{"formula": "cubic ZrN", "sg": "Fm-3m", "case": "isolated 1.72 nm thick (111) slab, 13 atomic layers, both faces Zr-terminated, 300 K, current along [10-1]", "xc": "r2SCAN", "remark": "not checked against measurements; magnetic here, unlike the bulk, perhaps spuriously; functionals differ widely on its moments", "ballistic Landauer conductance per unit width at μ − E_F = -0.2 eV [G₀/nm]": 12.6, "ballistic Landauer conductance per unit width at μ − E_F = -0.1 eV [G₀/nm]": 13.2, "ballistic Landauer conductance per unit width at μ − E_F = +0.1 eV [G₀/nm]": 13.8, "ballistic Landauer conductance per unit width at μ − E_F = +0.2 eV [G₀/nm]": 14.6}
{"formula": "a-SiCN:H with 39 at.% H (modeled as Si36N22C28H54)", "case": "reaction Si-CH3 + H2S → Si-SH + CH4 of one molecule with one Si-CH3 bond, at one 1.87 Å bond picked as typical, with the attacked Si bonded to 1 H and 3 C, and the leaving C to 3 H and 1 Si at angles of 105°, 113° and 114° to the bond", "xc": "PBE0-D3(BJ) on r2SCAN+rVV10 geometries", "remark": "barely checked against measurements; the glass is a bond-switching model; probably about 0.2 eV too low, to judge by coupled cluster on molecules; the highest of 2 saddles", "transition-state energy relative to the gas-phase molecule and pristine glass [eV]": 1.97, "E_act with respect to the molecule's most favorable state next to the bond [eV]": 2.35}
{"formula": "Σ77 (645)[11-2] symmetric tilt grain boundary in bcc W", "xc": "PBEsol", "remark": "not checked against measurements", "separation energy [J/m²]": 5.34}
{"formula": "Mo(110)-(2×1) with 0.5 ML of O in threefold hollow sites", "case": "O atom (in C2H5O; bonded to C, and to 3 Mo of the surface) of reacted SiMe3(OEt) (split into C3H9Si (on O) and C2H5O (on Mo)), coverage 0.89 per nm²", "xc": "r2SCAN ΔSCF on r2SCAN+rVV10 geometries", "remark": "not checked against measurements; other products may be lower", "core-level O 1s binding-energy shift (relative to O bonded to C and Si in gaseous SiMe3(OEt), after adding the adsorbate-free surface's work function) [eV]": -0.32, "initial-state part of the O 1s shift (relative to O bonded to C and Si in gaseous SiMe3(OEt), after adding the adsorbate-free surface's work function) [eV]": 3.03, "final-state (screening) part of the O 1s shift (relative to O bonded to C and Si in gaseous SiMe3(OEt), after adding the adsorbate-free surface's work function) [eV]": -3.35}
{"formula": "monoclinic HfO2", "sg": "P21/c", "case": "interstitial Mo, net spin 1 μB at charge +3 and 2 μB at charge +2, in a metastable form at charge +2", "xc": "HISS", "remark": "a lower electronic state was found; such values missed their lab check", "vertical emission energy for recombination of a conduction band electron with the defect in charge state +3 [eV]": 1.38, "vertical photoionization energy for electron emission from charge state +2 [eV]": 4.41}
{"formula": "a parallel bilayer of WS2 on MoS2 in AbA BcB stacking", "case": "sites lettered from the bottom, anions in capitals, strained to a common lattice, doped by two symmetric gates, carriers at 300 K, atoms held fixed", "xc": "r2SCAN+rVV10", "remark": "not checked against measurements", "fraction of carriers in layer 1 from the bottom at a hole density of 3×10¹³ cm⁻²": 0.40, "fraction of carriers in layer 2 from the bottom at a hole density of 3×10¹³ cm⁻²": 0.60, "fraction of carriers in layer 1 from the bottom at a hole density of 1×10¹³ cm⁻²": 0.38, "fraction of carriers in layer 2 from the bottom at a hole density of 1×10¹³ cm⁻²": 0.62, "fraction of carriers in layer 1 from the bottom at a hole density of 0.3×10¹³ cm⁻²": 0.37, "fraction of carriers in layer 2 from the bottom at a hole density of 0.3×10¹³ cm⁻²": 0.63}
{"formula": "monoclinic InGaZnO4", "sg": "P2/m", "case": "V_In defect, Ga and Zn ordered in rows, charge -2, spin 1/2, on the In site with 6 O at a mean 2.19 Å, about Cs symmetry, nucleus: In with 6 O at 2.11 to 2.29 Å, 3.97 Å from the atom with the most spin, mean of 2 alike", "xc": "PBEsol on HSE06 geometries", "quadrupolar coupling constant C_Q of ¹¹⁵In [MHz]": -136, "net unpaired spin inside the atomic Voronoi polyhedron [electrons]": 0.000}
{"formula": "amorphous Si3N4 surface terminated with 4.3 NH2 and 4.3 NH per nm²", "case": "etch step (*N)3Si(NH2) + H2O(g) → (*N)2Si(NH2)(OH) + *NH (H2O breaking the Si-N back bond), at the Si that starts bonded to N at 1.73, N at 1.73, N at 1.79 and N at 1.79 Å, whose 1.79 Å bond breaks, 1.16 nm² cell", "xc": "r2SCAN+rVV10", "remark": "one patch of a glass that a learned potential made; one site of one small amorphous model; the surface is metastable, as it has a lower form", "ZPE(TS) − ZPE(adsorbed reactant) [eV]": -0.09, "ΔE_ZPE of the transition state vs. separated reactants [eV]": 0.03, "ΔZPE_ads (before reaction) [eV]": 0.12}
{"formula": "threefold-coordinated Ga with a dangling bond, bonded to two As and one O, near the interface of Al2O3 on the cation-terminated In0.5Ga0.5As(001) surface", "case": "0.5 Å into the In0.5Ga0.5As from interface 1, the upper cation-terminated (001) face of In0.5Ga0.5As against Al2O3, total charge -1, reaction: Ga-H + H in a bond of the channel → bare Ga + H2", "xc": "r2SCAN", "remark": "one path at one site in one model; the bonds that change differ from those named; not checked against measurements", "ΔE‡ (forward) [eV]": 0.38, "reverse barrier [eV]": 0.27, "energy of reaction (final minus initial state) [eV]": 0.11}
{"formula": "the gas-phase reaction La(OEt)3 + NH3 → La(NH2)(OEt)2 + EtOH", "xc": "ωB97M-V//PBE0-D3(BJ)", "remark": "not checked against measurements; the saddle lies below the separated products; the reactants first form a complex; the barrier from the reactants' complex may be much higher", "enthalpy of activation, ΔH‡, at T = 298 K for a single step, with separated reactants as the zero of enthalpy [kJ/mol]": -5.3, "Gibbs free energy of activation at 298 K and 1 bar (one step, relative to separated reactants) [kJ/mol]": 42, "Gibbs free energy of activation at 500 K and 1 bar (one step, relative to separated reactants) [kJ/mol]": 75, "Gibbs free energy of activation at 700 K and 1 bar (one step, relative to separated reactants) [kJ/mol]": 108}
{"formula": "gaseous ScCl3(NCMe)", "case": "name: (acetonitrile)trichloroscandium", "xc": "binary-encounter-Bethe (BEB) theory on Hartree-Fock orbitals with an ωB97M-V threshold", "remark": "not checked against measurements; Hartree-Fock's electronic state may differ from DFT's", "total electron ionization cross section at 12 eV [Å²]": 0.219, "total electron ionization cross section at 15 eV [Å²]": 2.61, "total electron ionization cross section at 20 eV [Å²]": 6.84, "total electron ionization cross section at 30 eV [Å²]": 12.6, "total electron ionization cross section at 50 eV [Å²]": 17.3, "total electron ionization cross section at 70 eV [Å²]": 18.3}
{"formula": "rutile TiO2 with 2 Ga for Ti and 1 Mo for Ti in 8 formula units", "case": "lowest arrangement found, stress-free, space group Imm2, the ideal rutile cell's axes a ≤ b, single domain at 0 K and fixed strain", "xc": "LDA", "remark": "the same calculation in r2SCAN+rVV10 missed its lab check; the cell is polar, so this may be a frozen ferroelectric's response; undoped rutile TiO2 comes out much too soft", "effective dielectric constant along the b axis over a ±1 MV/cm field range": 79.3, "electric-field-induced polarisation at 1 MV/cm along the stiffer of +b and −b [μC cm⁻²]": 6.82, "stored energy density at 1 MV/cm along the b axis for the stiffer field polarity [J/cm³]": 3.22, "induced polarization along b at 1 MV/cm for the field polarity with the larger response [μC cm⁻²]": 7.05, "dielectric energy density at 1 MV/cm applied in the more easily polarised sense of the b axis [J/cm³]": 3.37}
{"formula": "Si-N cleavage reaction in the SiN_x wet etch by aqueous H2SO4 (model cluster Si(NH2)3-N(SiH3)2)", "case": "3 further explicit waters, etchant at 1 mol/L, its parts already together, associative path", "xc": "LC-ωPBE-D3(BJ)/SMD//B3LYP-D4", "remark": "this method missed its lab check", "complexation free energy at 25 °C (reactant complex minus separated reactants) [kJ/mol]": -36.7, "activation free energy from the separated reactants to the first transition state (Si–O bond formation) at 25 °C [kJ/mol]": -23.3, "ΔG of the first intermediate (adduct) vs. separated reactants at 25 °C [kJ/mol]": -52.3, "ΔG(IM2) relative to isolated reactants (adduct, T = 25 °C) [kJ/mol]": -98.8, "Gibbs free energy of TS3 (H transfer) relative to the separated reactants at 25 °C [kJ/mol]": -97.4, "Gibbs free energy of the third intermediate (adduct) relative to the separated reactants at 25 °C [kJ/mol]": -99.8}
{"formula": "Cu/Cu(111), single adatom at a B-type step with alternating Cu and In edge atoms", "xc": "transition-state theory on r2SCAN+rVV10", "remark": "this method missed its lab check on barriers; the adatom is metastable, as it's lower once it enters or rearranges the surface; the added element's arrangement is assumed; only a scale, as the barrier is under 3 kT", "intralayer hop rate per path on the terrace, 25 °C [s⁻¹]": 2.8e+11, "intralayer hop rate per path on the terrace, 100 °C [s⁻¹]": 4.1e+11, "intralayer hop rate per path on the terrace, 250 °C [s⁻¹]": 6.5e+11, "intralayer hop rate per path on the terrace, 400 °C [s⁻¹]": 8.3e+11}
{"formula": "an O vacancy in amorphous In-Ga oxide (In:Ga = 1:2)", "case": "Fermi level at the conduction band minimum, against ½O2", "xc": "HSE06", "remark": "a learned potential made the glass; not checked against measurements", "std. dev. over samples of the combined lowest formation energy and long-range migration barrier, charge +2 [eV]": 0.27}
{"formula": "amorphous indium zinc oxide with an atomic In:Zn ratio of 2:1", "case": "O atom (bonded to 3 In and 1 Zn; 2.75 Å from the defect) at an O vacancy holding one H (charge -1; as H on metal; the missing O was bonded to 3 In and 1 Zn; nearest metals Zn at 1.8 Å, In at 1.8 Å, In at 2.2 Å, Zn at 2.9 Å and In at 3.2 Å)", "xc": "r2SCAN", "remark": "such values missed their lab check; a learned potential made the glass; it may ionize in a larger cell; metals trap two of the electrons, and in HSE06 such forms are almost never as stable as charge +1", "¹⁷O quadrupole coupling C_Q (eQV_zz/h) [MHz]": -1.83, "asymmetry η_Q of the quadrupole coupling tensor": 0.71}